AgCuBr2 [P3m1, #156] by GFN1-xTB (tight binding) => calculated smallest direct gap 2.121 eV